Simulation summary

- Ti3W2O12 in Pbcn: r2SCAN meta-GGA calculated smallest direct gap including spin–orbit coupling (SOC) 2.85 eV
- Rb2Te2O7 in Pbam: r2SCAN meta-GGA calculated smallest direct gap including spin–orbit coupling (SOC) 2.15 eV
- Rb2LiNp3O12 in R-3m: r2SCAN meta-GGA calculated smallest direct gap including spin–orbit coupling (SOC) 0.79 eV
- IrIn2Ga in I41/amd: r2SCAN meta-GGA calculated smallest direct gap including spin–orbit coupling (SOC) 0.51 eV